Computed values

Task: estimate the r²SCAN+rVV10 result for the (100) surface of tetragonal LaVO4 in I41/amd.
Answer: E_vac − E_CBM (semilocal DFT) 4.17 eV and depth of the valence band maximum below the vacuum level in semilocal DFT 7.59 eV

Q: What does r²SCAN+rVV10 give for a (101)-oriented surface of ScAsTe in Pnma, orthorhombic?
A: The E_vac − E_CBM (semilocal DFT) is 4.03 eV and the depth of the valence band maximum below the vacuum level in semilocal DFT is 4.31 eV.

Q: What does r²SCAN+rVV10 give for a (10-10)-oriented surface of hexagonal GaInO₃ in P6₃/mmc, hexagonal?
A: The E_vac − E_CBM (semilocal DFT) is 4.40 eV and the depth of the valence band maximum below the vacuum level in semilocal DFT is 6.61 eV.

Task: estimate the r²SCAN+rVV10 result for a (100)-oriented surface of FeSi-type RuSi (remark: about 0.7 eV more on a face of like energy).
Answer: E_vac − E_CBM (semilocal DFT) 4.48 eV and depth of the valence band maximum below the vacuum level in semilocal DFT 4.78 eV

Q: What does r²SCAN+rVV10 give for a (001)-oriented surface of CdSbP in C2, monoclinic?
A: The E_vac − E_CBM (semilocal DFT) is 3.76 eV and the depth of the valence band maximum below the vacuum level in semilocal DFT is 4.19 eV.

Q: What does r²SCAN+rVV10 give for a (100)-oriented surface of Dy₃SbO₃ in C2/m, monoclinic (remark: about 0.5 eV more on a face of like energy; 4f levels left out)?
A: The E_vac − E_CBM (semilocal DFT) is 2.16 eV and the depth of the valence band maximum below the vacuum level in semilocal DFT is 2.85 eV.

Task: estimate the r²SCAN+rVV10 result for a (11-20)-oriented surface of MoSr₄O₆ in R-3c, rhombohedral.
Answer: E_vac − E_CBM (semilocal DFT) 1.12 eV and depth of the valence band maximum below the vacuum level in semilocal DFT 1.58 eV

Task: estimate the r²SCAN+rVV10 result for the (0001) surface of Al2Te3 in R-3c.
Answer: E_vac − E_CBM (semilocal DFT) 4.99 eV and depth of the valence band maximum below the vacuum level in semilocal DFT 5.55 eV

Q: What does r²SCAN+rVV10 give for a (110)-oriented surface of TlSe-type InTlTe₂ (remark: about 1.0 eV more on a face of like energy)?
A: The E_vac − E_CBM (semilocal DFT) is 3.66 eV and the depth of the valence band maximum below the vacuum level in semilocal DFT is 4.37 eV.

Task: estimate the DFT (r2SCAN) result for a (100)-oriented surface of CdPb₂TeO₆ in C2/c, monoclinic (remark: about 0.5 eV more on a face of like energy).
Answer: E_vac − E_CBM (semilocal DFT) 3.17 eV and depth of the valence band maximum below the vacuum level in semilocal DFT 5.72 eV

Task: estimate the r²SCAN+rVV10 result for a (110)-oriented surface of KGe₂N₃ in Cmc2₁, orthorhombic.
Answer: E_vac − E_CBM (semilocal DFT) 1.33 eV and depth of the valence band maximum below the vacuum level in semilocal DFT 3.69 eV

Q: What does r²SCAN+rVV10 give for a (010)-oriented surface of CdLi₂GeS₄ in Pmn2₁, orthorhombic?
A: The E_vac − E_CBM (semilocal DFT) is 3.31 eV and the depth of the valence band maximum below the vacuum level in semilocal DFT is 6.26 eV.

Q: What does r²SCAN+rVV10 give for the (001) surface of CuGa2AsSe2 in I-4m2?
A: The E_vac − E_CBM (semilocal DFT) is 4.38 eV and the depth of the valence band maximum below the vacuum level in semilocal DFT is 4.69 eV.

Q: What does r²SCAN+rVV10 give for a (010)-oriented surface of GaLa₂N₃ in C2/c, monoclinic (remark: about 1.5 eV more on a face of like energy)?
A: The E_vac − E_CBM (semilocal DFT) is 0.45 eV and the depth of the valence band maximum below the vacuum level in semilocal DFT is 2.51 eV.

Task: estimate the r²SCAN+rVV10 result for a (110)-oriented surface of SbO₅P in C2/c, monoclinic.
Answer: E_vac − E_CBM (semilocal DFT) 7.47 eV and depth of the valence band maximum below the vacuum level in semilocal DFT 11.20 eV

Task: estimate the r²SCAN+rVV10 result for a (111)-oriented surface of Cs₃CoN₆O₁₂ in Fm-3, cubic (remark: about 1.6 eV more on a face of like energy).
Answer: E_vac − E_CBM (semilocal DFT) 2.28 eV and depth of the valence band maximum below the vacuum level in semilocal DFT 5.42 eV

Task: estimate the r²SCAN+rVV10 result for a (0001)-oriented surface of W₂PbTl₂O₈ in R-3m, rhombohedral (remark: the crystal distorts in a learned potential).
Answer: E_vac − E_CBM (semilocal DFT) 1.89 eV and depth of the valence band maximum below the vacuum level in semilocal DFT 5.70 eV

Task: estimate the DFT (r2SCAN) result for a (102)-oriented surface of ZnAg₂SiTe₄ in I-4, tetragonal (remark: a learned potential puts a cut that couldn't be used 0.08 J/m² lower).
Answer: E_vac − E_CBM (semilocal DFT) 4.17 eV and depth of the valence band maximum below the vacuum level in semilocal DFT 5.26 eV

Task: estimate the r²SCAN+rVV10 result for a (010)-oriented surface of InO₂H in Pmn2₁, orthorhombic (remark: about 1.2 eV more on a face of like energy).
Answer: E_vac − E_CBM (semilocal DFT) 2.89 eV and depth of the valence band maximum below the vacuum level in semilocal DFT 5.57 eV

Q: What does r²SCAN+rVV10 give for a (001)-oriented surface of SnO in Cmce, orthorhombic?
A: The E_vac − E_CBM (semilocal DFT) is 3.54 eV and the depth of the valence band maximum below the vacuum level in semilocal DFT is 5.18 eV.
Experiment gives SnO (P4/nmm) an electron affinity of 3.8 eV (printed film about 4 nm thick, UPS) and an ionisation energy of 4.65 eV (film, p-type, measured in air, photoelectron spectroscopy in air).

Q: What does r²SCAN+rVV10 give for the (011) surface of Na5YO4 in Immm?
A: The E_vac − E_CBM (semilocal DFT) is -0.23 eV and the depth of the valence band maximum below the vacuum level in semilocal DFT is 2.35 eV.

Task: estimate the r²SCAN+rVV10 result for a (011)-oriented surface of NdK₂Br₅ in Pnma, orthorhombic (remark: about 0.6 eV more on a face of like energy; 4f levels left out).
Answer: E_vac − E_CBM (semilocal DFT) 2.09 eV and depth of the valence band maximum below the vacuum level in semilocal DFT 6.49 eV

Q: What does r²SCAN+rVV10 give for a (100)-oriented surface of GeSiS₃ in P2₁/c, monoclinic?
A: The E_vac − E_CBM (semilocal DFT) is 3.75 eV and the depth of the valence band maximum below the vacuum level in semilocal DFT is 6.08 eV.

Q: What does r²SCAN+rVV10 give for a (112)-oriented surface of CrVO4-type InPO₄?
A: The E_vac − E_CBM (semilocal DFT) is 4.99 eV and the depth of the valence band maximum below the vacuum level in semilocal DFT is 8.34 eV.

Task: estimate the DFT (r2SCAN) result for a (01-11)-oriented surface of MgSr₂BaSi₂O₈ in P-3m1, trigonal (remark: about 2.3 eV more on a face of like energy).
Answer: E_vac − E_CBM (semilocal DFT) -1.60 eV and depth of the valence band maximum below the vacuum level in semilocal DFT 4.16 eV

Task: estimate the r²SCAN+rVV10 result for the (100) surface of LaSi3N5 in P212121 (remark: about 0.8 eV more on a face of like energy).
Answer: E_vac − E_CBM (semilocal DFT) 0.79 eV and depth of the valence band maximum below the vacuum level in semilocal DFT 4.49 eV

Task: estimate the r²SCAN+rVV10 result for a (001)-oriented surface of YPS₄ in P-1, triclinic.
Answer: E_vac − E_CBM (semilocal DFT) 4.43 eV and depth of the valence band maximum below the vacuum level in semilocal DFT 6.70 eV

Q: What does DFT (r2SCAN) give for the (100) surface of cubic Pb2ScTaO6 in Fm-3m (remark: from the mean of two faces 0.4 eV apart; about 1.0 eV more on a face of like energy; the crystal distorts in a learned potential)?
A: The E_vac − E_CBM (semilocal DFT) is 2.60 eV and the depth of the valence band maximum below the vacuum level in semilocal DFT is 5.67 eV.

Task: estimate the r²SCAN+rVV10 result for a (110)-oriented surface of zinc blende AgI.
Answer: E_vac − E_CBM (semilocal DFT) 4.38 eV and depth of the valence band maximum below the vacuum level in semilocal DFT 6.13 eV

Q: What does r²SCAN+rVV10 give for a (010)-oriented surface of Zn₄CdTe₄Se in Imm2, orthorhombic?
A: The E_vac − E_CBM (semilocal DFT) is 3.90 eV and the depth of the valence band maximum below the vacuum level in semilocal DFT is 5.45 eV.

Q: What does r²SCAN+U+rVV10 give for a (110)-oriented surface of MnCa₂F₆ in P4₂/mnm, tetragonal?
A: The E_vac − E_CBM (semilocal DFT) is 2.47 eV and the depth of the valence band maximum below the vacuum level in semilocal DFT is 6.60 eV.

Q: What does r²SCAN+rVV10 give for a (100)-oriented surface of PtPS in Pbcn, orthorhombic?
A: The E_vac − E_CBM (semilocal DFT) is 4.02 eV and the depth of the valence band maximum below the vacuum level in semilocal DFT is 5.73 eV.